At the r²SCAN level, Co on Ta's site in Ta3N5 (space group Cmcm) (on the 4c site with 6 N neighbours at a mean 2.08 Å) (remark: this charge state isn't settled) shows a d_min(Co–N), q = -2 of 1.89 Å and a distance of the Co atom from the lattice site, charge -2 of 0.18 Å. According to r2SCAN + T-matrix and Boltzmann transport, a nickel interstitial (Ni_i) in ZnO (zinc(II) oxide) (defect conc. 1E20/cm3, q = +2, 2 unpaired e⁻, directional avg., excl. free-carrier scattering) (remark: this method missed its lab check on dopants that give free carriers; the defect's scattering is probably a little low; leaves out scattering by the defect's spin or reorientation) has a LTC at 300 K with the defect modelled as massless and altering only the interatomic force constants of 29.3 W m-1 K-1. At the r2SCAN+rVV10 level, O_1 on Rh(111) (remark: not checked against measurements; the slab's magnetism may be an artefact) shows an adsorption energy referenced to the isolated gas-phase atom (negative if bound) of -5.048 eV. According to rev-vdW-DF2, Ta6 supported on trimethylsilylated α-cristobalite SiO2(101) with OSiMe3 and OH surface densities of 2.4 and 2.4 nm⁻², respectively (minimum-energy configuration found, non-reacted with the surface) (remark: the same calculation in r2SCAN+rVV10 missed its lab check; may include a change of the surface itself; an atom lies within the surface; rests on an intact structure that is metastable against reacting with the surface) has an E/atom above the bulk metal of 3.00 eV, an average binding energy per atom of the supported cluster, free-atom reference (positive = bound) of 5.25 eV, an E_frag (4 + 2 atoms, fragments adsorbed) of 6.44 eV and an E_frag (3 + 3 atoms, fragments adsorbed) of 7.05 eV. According to r2SCAN+rVV10//rev-vdW-DF2, CH3CHOH on Cl/Mo(110) at an Cl precoverage of 8.9 atoms/nm² (in-plane cell area 1.12 nm²) (remark: the same calculation in rev-vdW-DF2 missed its lab check on clean surfaces; the layer rearranges into a higher form than its reference, and a lower one may exist; an adsorbed state may be short-lived) has a reaction energy to form it from the gases CH4, H2O and H2 of 3.02 eV and a ΔE_ads relative to the clean surface (positive = weaker adsorption) of 1.98 eV. According to r2SCAN with HSE06 band edges, antimony at the zinc position (Sb_Zn) in cubic MgZn3Se4 (space group P-43m) (ordered phase of the alloy) has a highest thermodynamically stable charge state of 2 e and a lowest stable defect charge state of -1 e. At the optB88-vdW//rev-vdW-DF2 level, the reaction Al(N(CH3)2)2* → Al(N(CH3)2)* + N(CH3)2* on Al-terminated NiAl(100) (remark: the same calculation in rev-vdW-DF2 missed its lab check) shows an activation energy (Ea) relative to the adsorbed reactant state of 0.84 eV. According to rev-vdW-DF2, the reaction Ni(iPr-amd)2(g) + SiH3Cl(g) → NiSi(s) + 2 CH3CH(CH3)NCHCH3(g) + 4/3 CH3CCH(g) + 2 HCN(g) + 10/3 H2(g) + HCl(g) (iPr-amd: N,N'-diisopropylacetamidinate) (remark: this method missed its lab check, putting depositions too far uphill) has a reaction energy (electronic) of 6.46 eV, a reaction free energy at 200 °C with each gas at 1 bar of -0.13 eV, a reaction free energy at 300 °C with each gas at 1 bar of -1.29 eV and a reaction free energy at 400 °C with each gas at 1 bar of -2.46 eV. According to r²SCAN, bulk BAs (F-43m) in which C substitutes for 6.25% of the B (N_C = 2.3×10²¹ cm⁻³) (periodic dopants in charge state q = 0, undoped lattice parameters from r2SCAN, w/o SOC) (remark: the same calculation in HSE06 missed its lab check) has a calculated shift in bandgap energy from the undoped to the doped crystal (host-like band edges) of -0.083 eV. At the PBEsol on r2SCAN geometries level, Na on Nb's site in NbN (space group P-6m2) (rich limits set by the pure elements or spontaneous vacancies, ignoring other compounds) (remark: not checked against measurements; a structure wasn't relaxed in its final electronic state) shows a Na impurity formation energy in the Nb-rich limit, referenced to bulk Na of 3.84 eV and a Na impurity formation energy in the N-rich limit, referenced to bulk Na of 1.18 eV. According to ωB97X-D3(BJ), the transition state of the gas-phase protolysis NbH2Cl3 + H2 → NbH3Cl2 + HCl (singlet path) has a H···Cl separation in the nascent bond of 1.37 Å and a Mayer bond order of the incipient H···Cl bond of 0.72. According to HSE, a silicon vacancy close to the interface between a SiO2 overlayer and 4H-SiC(11-20) (4H-SiC region, 3.8 Å from interface no. 1, 4 C in the site's first coordination shell) (remark: one site in one model; the defect moves or rebonds away from this site) has a net spin polarization N↑ − N↓ in charge state 0 of 2 Bohr magnetons, a smallest C-C interatomic distance across the vacant site (charge state 0) of 1.55 Å and a largest atomic Hirshfeld spin population, on C, charge state 0 of 0.47 Bohr magnetons. According to BEEF-vdW on rev-vdW-DF2 geometries, an ordered monolayer of the phosphonic acid C11H23O3P (R-PO(OH)2 → RPO3H* + ½ H2, R = undec-10-enyl) on bare Cu(100) substrate (Γ = 5.26 molecules nm⁻², 2/cell) (remark: not checked against measurements; a proton has passed between the heads, so the equation gives their average form) has an average reaction energy per adsorbate (uncoated surface and gas as reference, negative = favourable) of -1.74 eV. At the DD-r2SCAN level, phosphorus at the oxygen position (P_O) in β-gallia (space group C2/m) (3-coordinate O site, mean O–Ga bond length 1.87 Å, spin-only moments 1 μB (charge +2) and 0 μB (charge +1), charge +2 in a higher-lying local minimum) (remark: one charge is never the lowest (negative U)) shows an E(2+/+) - E_VBM of 1.71 eV and an E_CBM - E(2+/+) of 3.83 eV. At the r2SCAN+rVV10 level, the isolated Cu adatom on Ag(111) at an A step (square microfacet) shows an adsorption energy difference between the foot of the step and the terrace (step minus terrace, negative if the step is favored) of -0.648 eV. According to HSE, migration of the phosphorus interstitial in sinoite (disilicon dinitride oxide) (path: the lowest for long-range travel along one line, charge +1) (remark: not checked against measurements) has a lowest eigenvalue of the saddle-point elastic dipole tensor relative to the orientation-averaged ground state (positive for lattice expansion) of -9.4 eV, a middle principal value of the elastic dipole difference between the transition state and the orientational average of the ground state, positive for expansion of -0.4 eV and a ΔP_max, largest principal elastic dipole of the transition state after subtracting the orientation-averaged ground-state dipole (positive for dilatation of the crystal) of 5.4 eV. According to r2SCAN+rVV10, the band of the Si-Si stretch of SiH3 bonded to Si (mixed with the motion of the slab's own bonds; one mode per cell) at the reacting site after the step SiH3CH3(g) → SiH3* + CH3* (at two bonded surface atoms (bare Si and bare Si)) on otherwise H-covered Si(110) (1.3 nm² cell) (remark: the product may have lower forms) has a d_avg of the bonds involved in the stretching mode of 2.356 Å and a Cartesian force constant of the bonded pair projected onto the bond axis of 8.3 eV/Å². At the r2SCAN+rVV10 on rev-vdW-DF2 geometries level, an ordered monolayer of the alkyne C6H10 (C-H* + R-C≡CH → C-CH=CHR*, R = butyl) on H-covered diamond(111) with one H per top C site (Γ = 5.21 molecules nm⁻², 2/cell) (remark: this kind of calculation missed its lab check; such changes were mostly too negative) shows a WF shift vs. uncoated substrate (flat-band vacuum-level step) of -0.41 eV. According to optB86b-vdW on r2SCAN geometries, Ru migration by the vacancy mechanism in HfC (space group Fm-3m) (on C's site, paired with a vacancy of C) (remark: not checked against measurements; activation energies built on it missed their lab check) has a migration barrier in all three dimensions of 2.70 eV and a highest transition-state energy among the impurity hops, referenced to the ground-state impurity–vacancy complex of 0.47 eV. According to rev-vdW-DF2, SiCl3F(ads) → SiCl3(ads) + F(ads) on CoSi2(110) with mixed Co/Si termination (remark: this method missed its lab check; the path may rise further; only an estimate, as no saddle converged) has an activation energy (Ea) relative to the adsorbed reactant state of 0.70 eV and an energy of the activated complex relative to the reactant in the gas phase of 0.30 eV. According to r2SCAN+rVV10, a slab model of the monoclinic ZrO2 (-111) surface (P21/c, free-standing, 6 cation layers) (bare, doped with 1 Ta for Zr and 1 N for O per 44 Å² cell, dopants in the middle layers) (remark: not checked against measurements; the k-mesh can miss a band edge) has a depth of the valence band maximum below the higher of the two surface vacuum levels of 6.85 eV, an ionisation energy on the lower-vacuum-level side of 6.72 eV, an EEA on the high-vacuum-level side of the film of 3.11 eV, an electron affinity Eea of the termination with the lower vacuum energy of 2.98 eV and a calculated VBM–CBM gap (counting any surface states) of 3.7 eV. According to r2SCAN+rVV10, zinc blende AlN co-doped with 8.33% Li and 16.7% Ti on the cation sites (zero stress, one Al36Ti8Li4N48 special quasirandom structure (SQS)) (remark: not checked against measurements) has a total energy relative to the wurtzite structure of 103.6 meV per formula unit. At the HSE06 on r2SCAN geometries level, an In atom (bonded to 5 O; to 6 O without the defect; 2.60 Å from the defect) at interstitial H (charge -1; as H on metal; nearest metals Ga at 1.6 Å, In at 2.1 Å, In at 2.6 Å, In at 3.2 Å and In at 3.5 Å) in amorphous oxide of In and Ga in the atomic ratio 2:1 (remark: such values missed their lab check, which had only other elements; a learned potential made the glass; usually not the lowest form at this charge; the sign means little, as η is near 1) shows a ¹¹⁵In NQCC (C_Q) of -334 MHz. At the HSE level, yttrium at the aluminum position neighboring the aluminum vacancy (Y_Al–V_Al) in AlN (aluminium nitride) (q = -2, S = 1/2, approximate Cs symmetry) shows a spin population summed over all Al atoms of 0.00 electrons, a spin population summed over all N atoms of 1.00 electrons and a spin population summed over all Y atoms of 0.00 electrons. At the CCSD(T)//ωB97X-D3(BJ) level, gaseous GeMe3(OMe) (name: methoxytrimethylgermane) (remark: not checked against measurements) shows an IE_v of 9.56 eV and an adiabatic ionization energy of 9.09 eV. According to r2SCAN+rVV10//rev-vdW-DF2, SiH3SiHSiH3 adsorbed on Ru/Si-terminated CsCl-type RuSi(110) precovered with 14.4 Si per nm² (0.97 nm² cell) (remark: the same calculation in rev-vdW-DF2 missed its lab check on clean surfaces; the surface itself rearranges; a bond is so stretched that an adsorbate may be little more than its pieces; an adsorbed state may be short-lived; the clean surface was searched harder than the layer) has a ΔE_ads relative to the clean surface (positive = weaker adsorption) of 2.90 eV. According to r2SCAN+rVV10, an I atom (in I3Ti; bonded to Ti, and to 2 Hf of the surface) of reacted TiI4 (split into I3Ti (on Hf and O) and I (on Hf)) on bare monoclinic-phase HfO2 (-111) substrate (surface coverage 0.76 nm⁻²) (remark: other products may be lower) has an I-Ti bond distance of 2.93 Å, a closest I–Hf contact distance to the surface of 3.21 Å, a longest I–Hf bond length to the surface of 3.27 Å and a vertical offset Δz from the highest non-H atom of the pre-adsorption surface of 1.5 Å. According to r²SCAN, SiGe (space group F-43m) doped with 7.3×10²⁰ cm⁻³ Be occupying 3.12% of the Ge sublattice (ordered alloy phase, neutral dopant superlattice, r2SCAN cell parameters of the undoped host, -43m symmetry at the dopant) (remark: not checked against measurements) has an average bond length around Be of 2.229 Å, a Be displacement from the substitutional site of 0.00 Å and a mean bond distance between the atom to be replaced and its first neighbours in the perfect host crystal of 2.402 Å. According to RPBE//r2SCAN+rVV10, the ligand transfer F* + HBr → Br* + HF, which hands Br to a top In atom (originally bonded to 3 O and 3 F) on fluorinated (111)-oriented slab of bixbyite In2O3 with 3.4 × 10¹⁴ fluorine atoms per cm² (surface area of 1.78 nm² per cell) (remark: not checked against measurements) has an E_rxn, isolated reactants to isolated products of -0.31 eV, a ΔE from separated reactants to adsorbed products, prior to desorption of -0.46 eV and a product desorption energy of 0.14 eV. At the r2SCAN on r2SCAN+rVV10 geometries level, the reaction Ta-O + HCl → Ta-Cl + H-O of one molecule with one Ta-O bond in amorphous Ta2O5 (lowest found in a search over such bonds) (remark: the same calculation in r2SCAN+rVV10 missed its lab check on reaction energies; a learned potential made the glass; the search is unsure in glasses with a metal; the attacked bond doesn't fully break) shows a product-state energy with the free molecule plus empty glass as the zero of energy (negative = more stable) of -0.72 eV. At the optB88-vdW//rev-vdW-DF2 level, the elementary step HN(CH3)2* → N(CH3)2* + H* on the Al/Cu-terminated θ-CuAl2(101) surface (remark: not checked against measurements) shows a reaction energy at infinite separation of the adsorbed species of -0.25 eV. According to r2SCAN+rVV10, an individual platinum adatom on the surface of monolayer 1T-ZrS2 has a d_min(adatom–S) at the saddle point of the lowest-energy hopping path of 2.23 Å, a saddle-point height over the outermost atom of the clean surface, lowest-energy hopping path of 0.24 Å, a Bader charge at the transition state of the lowest-barrier hop of -0.23 e and an abs(ms) of the adatom from Hirshfeld partitioning, saddle point of the lowest-barrier hop of 0.00 Bohr magnetons.